BEEF-vdW gives Mn$_{3}$Se$_{4}$ [Fd$\bar{3}$m, #227] a computed E$_{g}$ of 0.0 eV. HSE06 predicts that Sr$_{4}$TaVN$_{2}$O$_{6}$ [Amm2, #38] has a computed E$_{g}$ of 2.4 eV.